(100) Li5CuO4 surface in P-1, no. 2, 9.9 Å film / HISS / CBM depth below vacuum 2.50 eV
(100) Hg4ZnSe4Te surface in Imm2, no. 44, 8.6 Å film / PBEsol / CBM depth below vacuum 4.65 eV
(010) Mg2Cd3Se2Te3 surface in Cm, no. 8, 8.9 Å film / PBEsol / CBM depth below vacuum 3.80 eV
(110) Ti2RuNiSb2 surface in I-42d, no. 122, 10.6 Å film / TASK / CBM depth below vacuum 3.57 eV
(010) Mg2CdZnSe4 surface in Cm, no. 8, 10.4 Å film / HSE06 / CBM depth below vacuum 3.52 eV
(110) CaGaI3 surface in C2/m, no. 12, 19.4 Å film / LAK / CBM depth below vacuum 2.64 eV
(101) LaAgF4 surface in P4/mmm, no. 123, 6.6 Å film / SG4 / CBM depth below vacuum 3.21 eV
(100) Mg2Zn3S4Se surface in I-4m2, no. 119, 5.8 Å film / r2SCAN+D3(BJ) / CBM depth below vacuum 3.25 eV
(100) Sr4Sb2O surface in I4mm, no. 107, 4.9 Å film / SCAN+rVV10 / CBM depth below vacuum 1.68 eV
(001) Rb2TiBr4I2 surface in C2/m, no. 12, 12.4 Å film / PBEsol / CBM depth below vacuum 4.62 eV
(100) Ga5NAs4 surface in Imm2, no. 44, 3.8 Å film / PBEsol / CBM depth below vacuum 3.72 eV
(010) cobalt pyrovanadate surface in C2/m, no. 12, 4.2 Å film / r2SCAN / CBM depth below vacuum 4.54 eV
BiSbSe2Te in P21/m, no. 11, two-dimensional structure, 2 layers / rVV10 / CBM depth below vacuum 5.06 eV
(11-20) BaMoF6 surface in R-3m, no. 166, 3.7 Å film / r2SCAN / CBM depth below vacuum 4.63 eV
(010) Ga5PAs3Sb surface in Imm2, no. 44, 8.1 Å film / r2SCAN / CBM depth below vacuum 3.93 eV
(010) BaAgSbSe3 surface in P21/m, no. 11, 10.6 Å film / r2SCAN / CBM depth below vacuum 3.37 eV
(11-20) ZnInAsTe surface in R3m, no. 160, 4.3 Å film / HSEsol+SOC / CBM depth below vacuum 3.33 eV
PdCuBr6 in C2/m, no. 12, two-dimensional structure, 1 layer / r2SCAN+rVV10 / CBM depth below vacuum 5.98 eV
(010) Cd5STe4 surface in Cm, no. 8, 4.5 Å film / r2SCAN+D4 / CBM depth below vacuum 3.32 eV
(100) Rb2VCl3F surface in Immm, no. 71, 4.2 Å film / r2SCAN+D3(BJ)-ATM (remark: not the ground state) / CBM depth below vacuum 1.46 eV
(100) antimony oxysulfide surface in Cmc21, no. 36, 3.9 Å film / HISS+SOC (remark: doubtful: the cells may differ in a second way, such as a distortion that only some of them made, so their differences needn't come from the stated change) / CBM depth below vacuum 3.93 eV
(10-11) BaCa2P2 surface in P-3m1, no. 164, 3.6 Å film / optB88-vdW / CBM depth below vacuum 2.06 eV
ZrBrCl in R3m, no. 160, two-dimensional structure, 3 layers / N12-SX (remark: doubtful) / CBM depth below vacuum 3.57 eV
(11-20) InGa4As3Sb2 surface in R3m, no. 160, 8.4 Å film / PBEsol / CBM depth below vacuum 4.00 eV
(110) HgZn2S3 surface in P21, no. 4, 11.4 Å film / HSE06 / CBM depth below vacuum 3.96 eV
(010) Cu2GeS2Se surface in Imm2, no. 44, 11.2 Å film / r2SCAN+D3(BJ) / CBM depth below vacuum 4.53 eV
As2SSe2 in R-3m, no. 166, two-dimensional structure, 3 layers / PBEsol+D3(BJ) / CBM depth below vacuum 4.60 eV
SnInS2Br in P21/m, no. 11, two-dimensional structure, 1 layer / rev-vdW-DF2 / CBM depth below vacuum 4.62 eV
(110) LaScAgGa surface in F-43m, no. 216, 5.1 Å film / r2SCAN+SOC / CBM depth below vacuum 2.73 eV
(11-20) lithium niobite surface in R3m, no. 160, 10.1 Å film / HISS+SOC / CBM depth below vacuum 2.31 eV
(010) Ca4AuAgN2 surface in Amm2, no. 38, 7.0 Å film / HSE06 / CBM depth below vacuum 2.98 eV
hafnium oxide, film with its surfaces parallel to the (110) planes, about 11 Å thick / HSE12+SOC / CBM depth below vacuum 1.29 eV